We ran LAK on r²SCAN geometries on an In atom (bonded to 5 O; 3.92 Å from the defect) at an O vacancy (charge +2; the missing O was bonded to 2 Ga and 1 Zn; nearest metals Zn at 2.3 Å, Ga at 2.5 Å, Ga at 2.7 Å, In at 3.3 Å and Ga at 3.8 Å) in amorphous InGaZnO4 of low density (5.24 g/cm³) (remark: such values missed their lab check, which had only other elements; a learned potential made the glass; includes a lasting rearrangement of the glass) and found that its ¹¹⁵In C_Q is 269 MHz.